Computed values

Calculations on Sr2AgCd (space group Amm2, #38) with r²SCAN+rVV10 yield a formation enthalpy of -0.3 eV atom⁻¹. Calculations on a (501)-oriented surface of Cr4Re (space group I4/m, #87) with r²SCAN yield a work function Φ of 4.1 eV. With r²SCAN+U+rVV10, we obtain for a (011)-oriented surface of CrP2O7 (space group P21, #4) (remark: may be polar) a surface energy σ of 0.8 J m⁻². With r²SCAN+rVV10, we obtain for Ga2Si2O7 (space group C2/c) a formation enthalpy of -2.6 eV atom⁻¹. With r²SCAN, we obtain for ZnInGaO4 (space group R3m, #160) a lowest formation energy of an AB + BA antisite defect pair of -0.17 eV. With r²SCAN, we obtain for Pb7CuSn24Te32 (space group R3m) a volume per atom of 33 Å^3/atom. Calculations on a neutral vacant germanium site (VGe) in MgIn2GeN4 (space group Pmn21, #31) with r²SCAN yield a change in total cell magnetization due to one vacancy of 0.00 μB. With r²SCAN, we obtain for Ba6IrAu (space group C2/m, #12) a formation enthalpy of -0.4 eV atom⁻¹.